First-principles data

surface reaction SiHCl2_ads → SiCl2_ads + H_ads on single-crystal Rh(100) by harmonic transition-state theory on r2SCAN+rVV10//rev-vdW-DF2 (remark: the same calculation in rev-vdW-DF2 missed its lab check on barriers; the saddle is mainly another motion than the bond's breaking) => log10 of the rate constant of the forward reaction in s⁻¹ at 200 °C 10.8, log10 of the rate constant of the forward reaction in s⁻¹ at 300 °C 11.1, log10 of the rate constant of the forward reaction in s⁻¹ at 400 °C 11.3, log₁₀(k_−1/s⁻¹), reverse step, per site with θ = 1 for each reacting adsorbate, T = 300 °C 3.5